Computed values

Calculations on Mg3Al8 in C2/m with r²SCAN yield an ε″ (interband, 3 eV) of 7.2 and an ε″ (interband, 5 eV) of 1.3.